{"compound": "Mo3Al", "space_group": "Pm-3n", "system": "W on Al's site", "method": "optB86b-vdW on r2SCAN geometries", "remark": "not checked against measurements", "solution energy (against bulk W and bulk Al) [eV]": 1.68}
{"compound": "amorphous mixed oxide of indium, gallium and zinc in the atomic proportions 4:2:3", "system": "O atom (bonded to 1 In, 1 Ga and 1 Zn; 3.58 Å from the defect) at an O vacancy holding one H (charge -1; as H on metal; the missing O was bonded to 2 In and 2 Zn; nearest metals In at 1.7 Å, In at 2.1 Å, Zn at 2.3 Å, Zn at 2.3 Å and In at 3.2 Å)", "method": "HSE06 on r2SCAN geometries", "remark": "such values missed their lab check; a learned potential made the glass; metals trap two of the electrons, and in HSE06 such forms are almost never as stable as charge +1", "quadrupole coupling C_Q of ¹⁷O [MHz]": 5.23}
{"compound": "initially unpassivated gold (100) surface with hydrogen adsorbed to an areal density of 3.0 atoms/nm²", "system": "1.34 nm² cell", "method": "r2SCAN+rVV10", "mean Bader charge before the modification (surface Au bonded to 1 H of the added atoms) [e]": -0.05, "mean Bader charge after the modification (surface Au bonded to 1 H of the added atoms) [e]": 0.01, "mean length of the intact back bonds to Au before the modification (surface Au bonded to 1 H of the added atoms) [Å]": 2.891, "mean length of the intact back bonds to Au after the modification (surface Au bonded to 1 H of the added atoms) [Å]": 2.923}
{"compound": "amorphous InGaZnO4 with 6.9 OH/nm²", "system": "band of the O-H stretch of weakly hydrogen-bonded OH bonded to Ga (one mode per cell) at the reacting site before the step O-H* + MoO2Cl2 → O-MoO2Cl* + HCl, 1.2 nm² cell", "method": "rev-vdW-DF2", "remark": "not checked against measurements; one small patch, and a learned potential made the glass", "infrared intensity (per cell, field normal to the surface) [km/mol]": 6.0}
{"compound": "Nb on Hf's site near the interface of amorphous HfO2 on amorphous SiO2", "system": "0.2 Å into the amorphous HfO2 from interface 2, at a site bonded to 7 O", "method": "r2SCAN", "remark": "one site in one model; a metastable level in HSE06; the glass itself may hold the carrier; not converged with the cell's size; the same calculation in HSE06 missed its lab check", "transition level above valence band of amorphous HfO2 (-1/-2) [eV]": 3.79}
{"compound": "O-transfer step from adsorbed CH3O to the Ir(100) surface, CH3O* → CH3* + O*", "method": "harmonic transition-state theory on optB88-vdW//rev-vdW-DF2", "remark": "the same calculation in rev-vdW-DF2 missed its lab check on barriers", "log10 of the forward rate constant in s⁻¹ (200 °C)": -3.6, "log10 of the forward rate constant in s⁻¹ (300 °C)": -0.6, "log10 of the forward rate constant in s⁻¹ (400 °C)": 1.5, "log10 of the backward rate constant in s⁻¹ (300 °C, per site at unit coverages)": -2.5}
{"compound": "bare rutile TiO2(110)", "system": "ordered monolayer of the carboxylic acid C12H24O2 (R-COOH → RCOO* + H*, R = undecyl, H* on a surface anion), 3.49 molecules per nm², 2 per cell", "method": "rev-vdW-DF2", "remark": "this kind of calculation missed its lab check; sensitive to the slab's thickness", "monolayer thickness (from the uncoated surface's top atom to the molecules', not counting H) [Å]": 11.1}
{"compound": "reaction Ru(PhEt)(chd)* → Ru(cyclo[C(CH2CH2)CHCHCHCHCH])(chd)* + H* on Ru(10-15) precovered with 1.2 PhEt per nm²", "system": "1.69 nm² cell, PhEt: ethylbenzene, chd: 1,3-cyclohexadiene", "method": "harmonic transition-state theory on RPBE//rev-vdW-DF2", "remark": "an adsorbate's ring lies on the surface, and has nearly left its metal; may be too fast, as any rise to the separated fragments isn't counted", "log10 of the forward rate constant in s⁻¹ (200 °C)": 0.8, "log10 of the forward rate constant in s⁻¹ (300 °C)": 2.8, "log10 of the forward rate constant in s⁻¹ (400 °C)": 4.3}
{"compound": "monoclinic HfO2", "system": "Ca–N complex (CaHf–NO), charge 0, spin 1/2, on the O site with 3 Hf at a mean 2.08 Å, about C1 symmetry, nucleus: O with 3 Hf at 2.05 to 2.12 Å, 2.53 Å from the atom with the most spin", "method": "HSE06", "net p spin on the atom (in its PAW sphere) [electrons]": 0.024}
{"compound": "Ta", "space_group": "Im-3m", "system": "randomly placed Pd atoms on Ta sites, 3.0 per 100 lattice sites, atoms at rest, averaged over directions", "method": "LDA + Kubo-Greenwood on PBEsol geometries", "residual resistivity [μΩ cm]": 10.1, "residual resistivity per defect concentration [μΩ cm per % of sites]": 3.4}
{"compound": "CaAu2", "space_group": "Imma", "system": "averaged over orientations, single crystal with fully diffuse surfaces", "method": "PBEsol + a Boltzmann size-effect model", "remark": "not checked against measurements; its bulk resistivity comes from a calculation that missed its lab check", "thin-film resistivity at 295 K (5 nm thick) [μΩ cm]": 27.0, "thin-film resistivity at 295 K (10 nm thick) [μΩ cm]": 19.5, "thin-film resistivity at 295 K (20 nm thick) [μΩ cm]": 15.4, "thin-film resistivity at 295 K (50 nm thick) [μΩ cm]": 12.9}
{"compound": "Ti on Si's site with added H near the interface of nitrided SiO2 on the polar faces of 4H-SiC", "system": "3.1 Å into the 4H-SiC from interface 1, the Si face, (0001), of 4H-SiC against nitrided SiO2", "method": "r2SCAN", "remark": "one site in one model; shallow levels aren't counted; its depth differs with its charge", "stable charge with the Fermi level at the VBM of 4H-SiC [e]": 1, "stable charge with the Fermi level at the CBM of 4H-SiC [e]": -1}
{"compound": "amorphous In-Zn oxide (In:Zn = 2:1)", "system": "O atom (bonded to 3 In; 3.56 Å from the defect) at interstitial H (charge -1; as H on metal; nearest metals Zn at 1.7 Å, In at 2.0 Å, Zn at 2.5 Å, In at 3.1 Å and In at 3.3 Å)", "method": "r2SCAN", "remark": "not checked against measurements; a learned potential made the glass; usually not the lowest form at this charge; includes a lasting rearrangement of the glass; without the cell's charged background, about 0.2 eV higher per unit of positive charge; with the core hole its sign may differ", "initial-state O 1s binding-energy shift (relative to its element's mean in the defect-free film) [eV]": -0.06, "initial-state O 1s binding-energy shift (relative to the same atom without the defect) [eV]": 0.04}
{"compound": "SiH2Cl2* → SiHCl2* + H* step on Ni/Si-terminated NiSi(111) carrying 1.9 preadsorbed N,N'-dimethylacetamidinate (Me-amd) ligands per nm²", "system": "1.54 nm² cell, Me-amd: N,N'-dimethylacetamidinate", "method": "harmonic transition-state theory on RPBE//rev-vdW-DF2", "remark": "an adsorbed state may be short-lived; the barrier may be too high, as the path starts above the reactants' lowest state; the layer rearranges into a higher form than its reference, and a lower one may exist; the search may have missed a lower arrangement of the layer; the saddle is mainly another motion than the bond's breaking", "log10 of the forward rate constant in s⁻¹ (200 °C)": 10.9, "log10 of the forward rate constant in s⁻¹ (300 °C)": 11.1, "log10 of the forward rate constant in s⁻¹ (400 °C)": 11.2}
{"compound": "one Si atom on free-standing graphene with a four-atom hole (one C and its three neighbours)", "method": "rev-vdW-DF2 on r2SCAN+rVV10 geometries", "remark": "barely checked against measurements", "binding energy (at its deepest site, against the free atom, positive if bound) [eV]": 3.95, "energy relative to an adatom on the pristine sheet (at its deepest site) [eV]": -3.27}
{"compound": "amorphous gallium zinc oxide with an atomic Ga:Zn ratio of 1:1", "system": "O atom (bonded to 2 Ga and 1 Zn; 3.13 Å from the defect) at an O vacancy (charge 0; the missing O was bonded to 2 Ga and 1 Zn; nearest metals Ga at 1.5 Å, Ga at 1.7 Å, Ga at 3.5 Å, Ga at 3.6 Å and Zn at 3.6 Å)", "method": "r2SCAN", "remark": "not checked against measurements; a learned potential made the glass; includes a lasting rearrangement of the glass; with the core hole its sign may differ", "initial-state O 1s binding-energy shift (relative to its element's mean in the defect-free film) [eV]": -0.14, "initial-state O 1s binding-energy shift (relative to the same atom without the defect) [eV]": -0.20}